Simulation summary

orthorhombic Fr₂Se₃ (Cmc2₁) by r²SCAN+D3(BJ) -> hole effective mass m_h* harmonically averaged over directions 2.313 m₀
monoclinic PoHgSe₂ (C2/m), two-dimensional structure, number of layers: 1 by revTPSS -> hole effective mass m_h* harmonically averaged over directions 2.623 m₀